Simulation summary

transition-state theory on optB88-vdW//r²SCAN+rVV10 predicts that the reaction RuO4 → RuO3* + O* at a full inhibitor layer of butanethiol (bound by BuSH → C4H9S* + ½ H2; 5.6 per nm²), less one molecule per cell, on bare TiN(100) surface (1.78 nm² supercell, gas pressure 10 Pa) (remark: not checked against measurements; from a constrained structure, not a true saddle; its electronic state is in doubt; the inhibitors move aside, over an unknown barrier; the reference layer relaxed to a lower form; the top may be a constrained point on the way into the layer; with estimated vibrations) has a log k$_b$ (base 10, backward reaction, s⁻¹) at 250 °C of -28.1 and a log10 of the reactive uptake coefficient at 250 °C of -1.3.
transition-state theory on rev-vdW-DF2//r²SCAN+rVV10 gives the reaction MoCl5 → MoCl4* + Cl* at a full inhibitor layer of 1,2-ethanedithiol (bound by ethanedithiol → C2H4* + 2 S* + H2; 2.0 per nm²) on clean W(110) (1.48 nm² supercell, gas pressure 10 Pa) (remark: not checked against measurements; from a constrained structure, not a true saddle; the inhibitors move aside, over an unknown barrier; with estimated vibrations) a log k$_b$ (base 10, backward reaction, s⁻¹) at 400 °C of 6.5 and a log10 of the reactive uptake coefficient at 400 °C of -0.3.
transition-state theory on r²SCAN+rVV10 gives the reaction [C6H12S]H* + RuO4 → [C6H12S]ORuO2(OH)* at a full inhibitor layer of hexanethiol (bound by HexSH → C6H13S* + ½ H2; 6.1 per nm²) on clean Cu(111) (1.48 nm² supercell, gas pressure 10 Pa) (remark: not checked against measurements; from a constrained structure, not a true saddle; other bonds change too; the top may be a constrained point on the way into the layer; with estimated vibrations) a log k$_b$ (base 10, backward reaction, s⁻¹) at 250 °C of -11.7.
transition-state theory on optB88-vdW//r²SCAN+rVV10 predicts that the reaction Ru(EtCp)2 → C14H17Ru* + H* (by C-H scission; Ru(EtCp)2 = bis(ethylcyclopentadienyl)ruthenium) at a full inhibitor layer of 1,2-ethanedithiol (bound by ethanedithiol → C2H5S2* + ½ H2; 3.2 per nm²) on clean Ru(0001) (1.57 nm² supercell, gas pressure 10 Pa) (remark: not checked against measurements; other bonds change too; the inhibitors move aside, over an unknown barrier; with estimated vibrations) has a log k$_b$ (base 10, backward reaction, s⁻¹) at 250 °C of 9.7.
transition-state theory on r²SCAN+rVV10 predicts that the reaction [C2H5O]* + MoCl5 → Cl* + [C2H5O]MoCl4 at a full inhibitor layer of ethanol (bound by EtOH + OH* → C2H5O* + H2O; 4.7 per nm²) on a-Ta$_2$O$_5$ (4.7 OH/nm²) (1.27 nm² supercell, gas pressure 10 Pa) (remark: not checked against measurements; a higher saddle may lie on the way; from a constrained structure, not a true saddle; in the adsorbed product the ligand only bridges to the surface; one patch of a glass that a learned potential made; the products lie above the transition state; the slab has a lower form; the top may be a constrained point on the way into the layer; with estimated vibrations) has a log k$_b$ (base 10, backward reaction, s⁻¹) at 400 °C of 5.7.
transition-state theory on optB88-vdW//r²SCAN+rVV10 gives the reaction O-H* + Ir(acac)3 → O-Ir(acac)2* + Hacac (Ir(acac)3 = tris(acetylacetonato)iridium) at a full inhibitor layer of (dimethylamino)trimethylsilane (bound by SiMe3(NMe2) + H* → SiC3H9* + C2H7N; 0.7 per nm²) on methylated a-SiO$_2$ representing SiOCH, with surface densities of 2.8 nm⁻² for Si-CH$_3$ and 1.4 nm⁻² for OH (1.45 nm² supercell, gas pressure 10 Pa) (remark: not checked against measurements; one patch of a glass that a learned potential made; the slab may have a lower form; with estimated vibrations) a log k$_b$ (base 10, backward reaction, s⁻¹) at 250 °C of 4.8, an Arrhenius-form activation energy for release of the gaseous product from the surface at 250 °C of 1.77 eV and a common logarithm of k$_{des}$ in s⁻¹ for the volatile product at 250 °C of 0.8.
transition-state theory on HSE06-D3(BJ)//r²SCAN+rVV10 predicts that the reaction HfCp2Cl2 → Hf(C5H5)2Cl* + Cl* (HfCp2Cl2 = dichlorobis(cyclopentadienyl)hafnium) on hydroxylated monoclinic ZrO2(-111), with 4.5 bridging OH per nm² (1.33 nm² cell, gas at 10 Pa) (remark: r2SCAN+rVV10 missed its lab check on sticking probabilities) has a log k$_b$ (base 10, backward reaction, s⁻¹) at 250 °C of 8.1.
transition-state theory on rev-vdW-DF2//r²SCAN+rVV10 predicts that the reaction MoCl5 → MoCl4* + Cl* at a full inhibitor layer of bis(dimethylamino)dimethylsilane (bound by SiMe2(NMe2)2 → SiC6H17N2* + ½ H2; 1.2 per nm²), less one molecule per cell, on clean Pt(111) (1.67 nm² supercell, gas pressure 10 Pa) (remark: not checked against measurements; with estimated vibrations) has a log k$_b$ (base 10, backward reaction, s⁻¹) at 400 °C of 11.4.
transition-state theory on r²SCAN+rVV10 gives the reaction MoOCl4 → MoCl4* + O* at a full inhibitor layer of 3-hexyne (bound by hexyne → C6H9* + ½ H2; 3.3 per nm²) on clean Mo(110) (1.54 nm² supercell, gas pressure 10 Pa) (remark: not checked against measurements; from a constrained structure, not a true saddle; with estimated vibrations) a log k$_b$ (base 10, backward reaction, s⁻¹) at 400 °C of 10.3.
transition-state theory on r²SCAN+rVV10 predicts that the reaction Ru(EtCp)* + H2 → RuH(EtCp)* + H* (with that H on an atom that held the fragment) on amorphous TiO$_2$ (4.1 OH per nm²) with Ru(EtCp)2 chemisorbed at a surface O-H site as O-Ru(EtCp)* after loss of one ethylcyclopentadiene molecule (1.46 nm² supercell, gas pressure 10 Pa) (remark: not checked against measurements; one patch of a glass that a learned potential made) has a log k$_b$ (base 10, backward reaction, s⁻¹) at 250 °C of 4.8.
transition-state theory on rev-vdW-DF2//r²SCAN+rVV10 gives the reaction Ru(acac)2(CO)2 → Ru(acac)(CO)2* + acac* (with further changes of bonds; Ru(acac)2(CO)2 = bis(acetylacetonato)dicarbonylruthenium) on bare C54 TiSi$_2$(001) surface (1.57 nm² supercell, gas pressure 10 Pa) (remark: this method missed its lab check on sticking probabilities; a higher saddle may lie on the way; a lower, reacted state exists; crowded by its periodic images; its electronic state is in doubt; other bonds change too; the slab has a lower form) a log k$_b$ (base 10, backward reaction, s⁻¹) at 250 °C of 3.8.
transition-state theory on HSE06-D3(BJ)//r²SCAN+rVV10 gives the reaction MoCl5 → MoCl4* + Cl* on a-HfO$_2$ (6.7 OH/nm²) (1.19 nm² supercell, gas pressure 10 Pa) (remark: r2SCAN+rVV10 missed its lab check on sticking probabilities; one patch of a glass that a learned potential made; other bonds change too) a log k$_b$ (base 10, backward reaction, s⁻¹) at 250 °C of 1.1 and a log10 of the reactive uptake coefficient at 250 °C of 0.0.
transition-state theory on rev-vdW-DF2//r²SCAN+rVV10 predicts that the reaction N-H* + Mo(NtBu)2(NMe2)2 → N-Mo(NtBu)2(NMe2)* + HNMe2 (Mo(NtBu)2(NMe2)2 = bis(tert-butylimido)bis(dimethylamido)molybdenum) at a full inhibitor layer of acetylacetone (enol) (bound by Hacac + NH2* → C5H7O2* + NH3; 3.4 per nm²), less one molecule per cell, on amorphous Si$_3$N$_4$ with 4.3 NH$_2$ and 4.3 NH per 100 Å² of surface (1.16 nm² supercell, gas pressure 10 Pa) (remark: not checked against measurements; from a constrained structure, not a true saddle; its edge-sharing tetrahedra may be unusually reactive; one patch of a glass that a learned potential made; the slab has a lower form; with estimated vibrations) has a log k$_b$ (base 10, backward reaction, s⁻¹) at 250 °C of 10.0 and a log10 of the reactive uptake coefficient at 250 °C of -35.0.
transition-state theory on r²SCAN+rVV10 predicts that the reaction MoOCl4 → MoOCl3* + Cl* on clean Co(0001) (0.84 nm² supercell, gas pressure 10 Pa) (remark: this method missed its lab check on sticking probabilities; a lower path may exist; its electronic state is in doubt; with estimated vibrations) has a log k$_b$ (base 10, backward reaction, s⁻¹) at 250 °C of 4.7.
transition-state theory on r²SCAN+rVV10 predicts that the reaction O-H* + Mo(PhEt)2 → O-Mo(PhEt)(PhEt·H)* (Mo(PhEt)2 = bis(ethylbenzene)molybdenum) at a full inhibitor layer of bis(dimethylamino)dimethylsilane (bound by SiMe2(NMe2)2 + H* → SiC4H12N* + C2H7N; 1.8 per nm²), less one molecule per cell, on a-Al$_2$O$_3$ (7.2 OH/nm²) (1.11 nm² supercell, gas pressure 10 Pa) (remark: not checked against measurements; an unconfirmed saddle; one patch of a glass that a learned potential made; the slab has a lower form; with estimated vibrations) has a log k$_b$ (base 10, backward reaction, s⁻¹) at 250 °C of 9.7.
transition-state theory on r²SCAN+rVV10 gives the reaction N-H* + PCl3 → N-PCl2* + HCl on amorphous Si$_2$N$_2$O surface model with NH$_2$, OH and NH groups at respective areal densities of 1.7, 3.4 and 3.4 nm⁻² (1.18 nm² supercell, gas pressure 10 Pa) (remark: this method missed its lab check on sticking probabilities; its edge-sharing tetrahedra may be unusually reactive; one patch of a glass that a learned potential made; the adsorbed by-product has given its proton to another atom; the saddle covers only part of the step; the slab has a lower form) a log k$_b$ (base 10, backward reaction, s⁻¹) at 250 °C of -0.4.